## trigonal FeSiTc (P3m1, #156)
DFT-r2SCAN results
density: 8.14 g/cm³
energy above competing phases: 61 meV/atom
cohesive energy: 5.49 eV/atom
states at Fermi level: 0.59 per eV per atom

## tetragonal Eu<sub>2</sub>H<sub>4</sub>Ir (I4/mmm, #139)
DFT-r2SCAN results
volume: 15 Å³ per atom

## tetragonal NbSiY (P4/nmm, #129)
DFT-r2SCAN results
mean energy of a set of vacancies: 2.84 eV

## MgGa2SiN4 (Pmn21)
DFT-r2SCAN results
mean electron effective mass: 0.27 electron masses

## monoclinic Ag<sub>3</sub>LiMg (2 0 -1) (P2<sub>1</sub>/m, #11)
DFT-r2SCAN results
surface energy: 0.9 J/m²

## Ti3Pd2 (P4/mmm)
DFT-r2SCAN results
remark: the magnetic order is undecided
net magnetic moment: 0.1 μB per atom

## scrutinyite-type stannic oxide, Ag<sub>Sn</sub> defect
the study of a defect (r²SCAN, against HSE06's band edges) results
defect's formation energy in mid-gap, under the growth that favours it: 3.85 eV

## ErPd₂Si₂ (I4/mmm)
RPBE results
remark: −2.18 eV on another face
adsorption energy of S by RPBE: -1.292 eV